First-principles data

With the study of doping limits (r2SCAN+rVV10, against HSE06's band edges), we obtain for Cs₂NaSbBr₆ [Fm3̄m] an n-type Fermi-level pinning position below the conduction band edge of 1.80 eV. With the study of doping limits (r2SCAN+rVV10, against HSE06's band edges), we obtain for Ag₂CdGeTeSe₃ [Cm] an n-type Fermi-level pinning position below the conduction band edge of 0.13 eV and a p-type doping limit relative to the valence band maximum of 0.05 eV. With the study of doping limits (r2SCAN, against HSE06's band edges), we obtain for ZnTe (zinc telluride) an n-type Fermi-level pinning position below the conduction band edge of 0.37 eV and a p-type doping limit relative to the valence band maximum of -0.56 eV. With the study of doping limits (r2SCAN, against HSE06's band edges), we obtain for KScSe₂ [P6₃/mmc] an n-type Fermi-level pinning position below the conduction band edge of -0.77 eV, a p-type doping limit relative to the valence band maximum of -0.55 eV and a max(n-type doping limit below CBM, p-type doping limit above VBM) of -0.55 eV.